Calculated properties

Crystal, Space group, Case, Method, Remark, Result
Cd4SSe2Te, "I-42m, No. 121", -, r2SCAN+D4, doubtful: it includes the strain energy of another functional's geometry, formation energy -0.71 eV per atom
Zr3Zn4Se, I4/mcm, "In substituting for Zn, 1 in 16", PET-OMat-S (machine-learned potential), -, substitutional energy 0.34 eV